Compound & Symmetry & Case & Theory & Remark & Result \\
\hline
tetragonal In$_{8}$Au (101) & I4/mmm, #139 & 8.2 Å slab & DFT-PBEsol & - & mean nearest-neighbour distance 2.937 Å; height difference between the highest and lowest nuclei in the film 6.484 Å; minimum atomic pair distance r$_{min}$ 2.837 Å \\
trigonal RuKTeO$_{6}$ & P312, #149 & - & DFT-r2SCAN & not the ground state & lattice constant a 5.191 Å; lattice parameter c 5.983 Å \\
orthorhombic SrKBr$_{3}$ & Cmcm, #63 & selenium substituting for bromine (Se$_\text{Br}$) (next to 2 K and 2 Sr), sublattice concentration 1/18 & DFT-HSE06 & - & computed maximum bandgap in the neighbourhood of the Fermi energy 2.764 eV; computed HOMO-LUMO gap 1.843 eV; total magnetization of the cell 1 μ_B \\
trigonal Fe$_{2}$LaBa$_{3}$O$_{9}$ & P$\bar{3}$m1, #164 & neutral barium vacancy defect (Vac$_\text{Ba}$) (12-fold site), 30-atom simulation cell & HISS & - & total magnetization of the cell 13.1 μ_B; largest local magnetic moment (spin contribution) 3.286 μ_B \\
trigonal Ga$_{2}$Ni$_{2}$LaMg & P$\bar{3}$m1, #164 & neutral gallium vacancy defect (Vac$_\text{Ga}$), 24-atom simulation cell & DFT-r2SCAN & - & mean outward relaxation of the nearest neighbours around the defect 0.256 Å; max. displacement of host atoms 0.566 Å \\
rhombohedral Al$_{4}$Cu$_{2}$Co & R$\bar{3}$m, #166 & neutral aluminum antisite on the copper site (Al$_\text{Cu}$), supercell size: 28 atoms, reference: pure elements & DFT-PBEsol & - & defect formation enthalpy ΔH$_{f}$ 0.4 eV \\
tetragonal NiRh$_{2}$Ti & P4/mmm, #123 & iron substituting for nickel (Fe$_\text{Ni}$), sublattice concentration 1/8 & SOGGA11 & - & electronic density of states near the Fermi level (within about 0.4 eV) 0.926 states/eV per atom; spin polarization ratio near the Fermi energy -0.72 %; largest local magnetic moment (spin contribution) 2.489 μ_B \\
δ-TiH2 & Fm-3m & (111) surface, 12.6 Å film & DFT-PBEsol & - & E$_{vac}$ − E$_{F}$ 4.3 eV \\
Nb2Se & - & W substituting for Nb (13-fold site) in a sheet, 1 in 16 & DFT-r2SCAN & - & computed HOMO-LUMO gap 0.000 eV \\
tetragonal ordered Hf$_{0.8}$Ti$_{0.2}$C & I4/m, #87 & tantalum substituting for titanium (Ta$_\text{Ti}$), sublattice concentration 1/4 & DFT (LDA) & - & electronic density of states near the Fermi level (within about 0.4 eV) 0.157 states/eV per atom \\
rhombohedral Pb$_{5}$Mg$_{2}$S$_{4}$Se$_{3}$ & R3m, #160 & neutral native selenium interstitial (Se$_\text{i}$), 42-atom simulation cell & DFT-r2SCAN & - & computed maximum bandgap in the neighbourhood of the Fermi energy 0.702 eV; computed HOMO-LUMO gap 0.702 eV \\
monoclinic In$_{3}$Pd$_{7}$ & C2/m, #12 & neutral palladium vacancy defect (Vac$_\text{Pd}$) (site 1 of 4), 30-atom cell, Pd-rich growth conditions & MS1 & doubtful: it includes the strain energy of another functional's geometry & defect formation enthalpy ΔH$_{f}$ 1.3 eV \\